Simulation summary

When Rh2CuSe2S2 (F-43m, cubic) is calculated with r2SCAN, the bulk modulus is 108 GPa.
We ran HSE06 on the cadmium sulfide CdS (C2/m, monoclinic) and found that its theoretical band gap is 2.30 eV. In the lab, CdS (phase not stated) shows a band gap of 2.42 eV (direct, bulk).
When Tl3LuIn2Se6 (C2/m) is calculated with r²SCAN+rVV10, the shear modulus is 23 GPa and the Young's modulus is 59 GPa.
When Hf4SbN4Te (P-3m1, trigonal) is calculated with r2SCAN, the formation energy is -1.55 eV per atom.
We ran r²SCANh on the sodium tungsten nitride Na6WN4 (P6_3mc, hexagonal) and found that its theoretical band gap is 2.74 eV.
When NiGa4 intermetallic (I4/mmm, tetragonal) is calculated with r2SCAN, the bulk modulus is 85 GPa.
When the (001) facet of strontium bismuth copper sulfide SrBiCuS3 (Cmcm, orthorhombic) is calculated with r2SCAN, the surface energy is 0.34 J/m².
When the magnesium nickel scandium telluride MgNiSc2Te4 (Fd-3m, cubic) is calculated with HSE06, the theoretical band gap is 0.00 eV.